With r2SCAN+U, an upper bound, we obtain for beta′-MoO3 in P21/c a potential well depth ΔE of the polar state of 0.0 meV per atom and a polarisation reversal barrier of 0.0 meV per atom.
With r2SCAN+U, an upper bound, we obtain for NaTaMoO₆ in P1 a potential well depth ΔE of the polar state of 15.5 meV per atom and a polarisation reversal barrier of 15.5 meV per atom.
Calculations on LaBiFe2O6 in R3 with r2SCAN+U, an upper bound yield a potential well depth ΔE of the polar state of 21.1 meV per atom and a polarisation reversal barrier of 21.1 meV per atom.
Calculations on NbSe₂I₂ in C2/m with r2SCAN+D4, an upper bound yield a potential well depth ΔE of the polar state of 0.0 meV per atom and a polarisation reversal barrier of 0.0 meV per atom.